Simulation summary

PET-MAD-S 1.6 (machine-learned potential) run on Cs3Y3Zn3BiSe8 in Cm, middle pair finished: defect pairing energy (negative when pairing is favourable) = 0.139 eV